amorphous SiO2 with 4.1 OH per nm², reaction O-H* + O-SiI3* → (O)2SiI2* + HI (later ligand exchange; following O-H* + SiI4 → O-SiI3* + HI; the grafted Si is bonded to one O of the surface), 1.45 nm² cell by transition-state theory on RPBE//r²SCAN+rVV10 (remark: r2SCAN+rVV10 missed its lab check on barriers; one patch of a glass that a learned potential made) -> log10 of the rate constant in s⁻¹ at 100 °C -7.3, log10 of the rate constant in s⁻¹ at 200 °C -3.3, log10 of the rate constant in s⁻¹ at 300 °C -0.7, log10 of the rate constant in s⁻¹ at 400 °C 1.1
β-Si3N4(0001) with 6.0 NH2 and 6.0 NH per nm², reaction N-H* + TiCp(NMe2)3 → N-Ti(C5H5)(NMe2)2* + HNMe2 (first ligand exchange), 1.50 nm² cell by transition-state theory on HSE06-D3(BJ)//r²SCAN+rVV10 (remark: r2SCAN+rVV10 missed its lab check on barriers) -> log10 of the rate constant (s⁻¹) for reaction from the adsorbed state at 100 °C -8.3, log10 of the rate constant (s⁻¹) for reaction from the adsorbed state at 200 °C -4.1, log10 of the rate constant (s⁻¹) for reaction from the adsorbed state at 300 °C -1.3, log10 of the rate constant (s⁻¹) for reaction from the adsorbed state at 400 °C 0.7